First-principles data

compound & symmetry & system & method & distance from the Mn atom to its nearest neighbour, N (charge +2) [Å] & displacement of the Mn atom from the lattice site (charge +2) [Å] & distance from the Mn atom to its nearest neighbour, N (charge +1) [Å] & displacement of the Mn atom from the lattice site (charge +1) [Å] & distance from the Mn atom to its nearest neighbour, N (charge 0) [Å] & displacement of the Mn atom from the lattice site (charge 0) [Å] \\
\hline
InAl7N8 & Cm & Mn on In's site, an ordered alloy & HSE & 1.79 & 0.03 & 1.86 & 0.04 & 1.92 & 0.03 \\